Formula, Symmetry, System, Functional, Result
NiMo₂B₄, Immm, -, r²SCAN, crystallographic density D_x 7.51 g/cc; E_hull (compound itself excluded from the hull) 257 meV atom⁻¹; cohesion energy 5.98 eV/atom; DOS(E_F) 0.47 per eV per atom
GeSi₃₅C₃₆, P3m1, -, r²SCAN, V/N 10.4 Å3/atom
BiNi₂Y₅, I4/mcm, -, r²SCAN, crystallographic density D_x 6.39 g/cc; E_hull (compound itself excluded from the hull) 24 meV atom⁻¹; cohesion energy 4.50 eV/atom; DOS(E_F) 0.85 per eV per atom
NaSr₄GdAg₆As₆O₂₄, P1, -, r²SCAN, shear modulus 28 GPa; E 74 GPa
Ga₆Y₁₇GdO₃₆, P1, -, r²SCAN, heat of formation -3.44 eV/atom
Sn₂BaTlN₂, P-3m1, -, r2SCAN+rVV10, magnetization M 0.00 μB per atom
HfPt, P63/mmc, -, r²SCAN, magnetization M 0.00 μB per atom
Fe₁₀Si₃Te₃, P2₁/m, -, r²SCAN, heat of formation 0.01 eV/atom
Al2S3, C2/m, -, r²SCAN, B_0 84 GPa
Pd₁₂P₁₁S₁₃, P1, "(001)-oriented surface, slab: large", RPBE, ΔE_H (RPBE) -0.65 eV; ΔE_S (RPBE) 0.55 eV; difference in energy of adsorption (H minus S) at the GGA-RPBE level -1.20 eV
Sn₂CuNi₁₁Te₄, P4mm, -, GGA-PBEsol, V/N 15.0 Å3/atom
tetragonal bismuth titanate, -, -, "HSE06 with spin-orbit coupling where it matters, over all directions", electron effective mass 0.55 mₑ
AuW₂Ta, P4/nmm, -, r²SCAN, V/N 16.6 Å3/atom
zirconium tungstate, P2₁3, -, "derived from the study of a defect (r2SCAN, against HSE06's band edges), and from the study of self-trapping (r2SCAN, with the carrier's self-interaction removed)", energy change on substituting a proton for a hole -1.67 eV
(NH₄)₂Cd(NH₃)₂(C₂O₄)Cl₂, P2/c, -, r2SCAN+rVV10, B_0 30 GPa
MgNiGa₂B₄O₁₂, P-1, -, r²SCAN, B_0 180 GPa